[r2SCAN] SnGe2Si5 [R-3m]: atomic volume = 22.5 Å³/atom
[r2SCAN+U] CuAmO2 [R-3m]: compression modulus = 113 GPa